Computed values

[RPBE on r²SCAN geometries] trigonal ditungsten carbide (No. 162), Mn impurity, Δμ_i ≤ 0 and vacancy E_f ≥ 0 as the only bounds on the rich limits, no limits from other compounds (remark: the same calculation in r2SCAN missed its lab check; this route is in doubt): W-rich equilibrium activation enthalpy of diffusion via V_W, with its most stable site as the zero of energy = 3.89 eV, equilibrium activation energy for diffusion by the W vacancy mechanism, relative to its most stable site (C-rich limit) = 3.84 eV